Simulation summary

Crystal & Symmetry & Functional & Remark & ΔE$_{mix}$ vs. Cm InGa$_{2}$Al$_{3}$N$_{6}$ and Cm ScGa$_{2}$Al$_{3}$N$_{6}$ [meV/atom] \\
\hline
Al6 Ga4 In1 N12 Sc1 & #1 & HSE03 & doubtful: it includes the strain energy of another functional's geometry & -2.089 \\